DFT results

Calculations on CuS3I (space group P1) with r2SCAN+rVV10 yield an electron effective mass at 32° from [11−1] of 0.35 mₑ, an electron effective mass at 15° from [1−11] of 1.3 mₑ and an electron effective mass at 7° from [011] of 2.3 mₑ.
Calculations on Ti2Pd4Zn3 (space group C2/m) with DFT (r2SCAN) yield a n(Ti 3d) per atom summed over filled states of 2.9, a centre of gravity of the occupied Ti 3d states with respect to the Fermi energy of -2.45 eV, a n(Pd 4d) per atom summed over filled states of 9.3, a centre of gravity of the occupied Pd 4d states with respect to the Fermi energy of -3.97 eV, a n(Zn 3d) per atom summed over filled states of 10 and a centre of gravity of the occupied Zn 3d states with respect to the Fermi energy of -7.79 eV.
Calculations on Cs2NaMoF6 (space group Fm-3m) with r2SCAN+U yield a n(Cs 5p) per atom summed over filled states of 5.9, a centroid of the occupied Cs 5p PDOS (E_VBM = 0) of -6.91 eV, a n(Mo 4d) per atom summed over filled states of 3.9, a centroid of the occupied Mo 4d PDOS (E_VBM = 0) of -2.34 eV, a n(F 2p) per atom summed over filled states of 5.7 and a centroid of the occupied F 2p PDOS (E_VBM = 0) of -3.86 eV.
With r2SCAN+U, we obtain for Tl3CuF6 (space group I4/mmm) a net spin moment of 0.00 Bohr magnetons per atom.